DFT results

| Crystal | Symmetry | Case | Method | Remark | Highest zone-center phonon [cm-1] |
|---|---|---|---|---|---|
| Ga2AlPN2 | I-4m2, tetragonal | - | DFT (PBEsol) | without LO-TO splitting | 622 |
| AgAl | P-3m1 | - | DFT (PBEsol) | without LO-TO splitting | 331 |
| TiTaW2 | P4/mmm | - | PET-OMat-S (machine-learned potential) | without LO-TO splitting | 247 |
| Al2PAs | P3m1, trigonal | - | PET-OMAD-S (machine-learned potential) | without LO-TO splitting | 409 |
| HfZrSiN3 | I4mm | - | PET-OMAD-S (machine-learned potential) | without LO-TO splitting | 665 |
| α-Pt2Si | - | pressure: 6 GPa | r2SCAN meta-GGA | without LO-TO splitting | 353 |
| Ga2NP | P3m1, trigonal | - | PET-OMAD-S (machine-learned potential) | without LO-TO splitting | 550 |
| calcite-type InBO3 | - | - | DFT (PBEsol) | without LO-TO splitting | 1222 |
| Sc2Al | P63/mmc | - | PET-OMAD-S (machine-learned potential) | without LO-TO splitting | 296 |
| Y2C | R-3m | +3% uniaxial strain along [0001], other dimensions held | PET-OMat-S (machine-learned potential) | without LO-TO splitting | 370 |
| YTlS2 | R-3m | - | DFT (PBEsol) | without LO-TO splitting | 266 |
| Ta3NbC4 | Pm-3m, cubic | - | PET-MAD-S 1.6 (machine-learned potential) | without LO-TO splitting | 527 |